Within DFT (PBEsol), SrSnZr₂O₆ (R3) (8 GPa) (remark: doubtful) is found to have an orientationally averaged effective hole mass (harmonic average) of 3.936 mₑ.